Simulation summary

WMoSe2Te2 [P-6m2] was studied in optB88-vdW, where its C44 equals 12.15 GPa.
Within DFT-LDA, a sheet of Ga4Te2SeS (+2% uniaxial strain along a shortest lattice vector, other dimensions held) is found to have a valence band maximum below the vacuum level of 5.59 eV.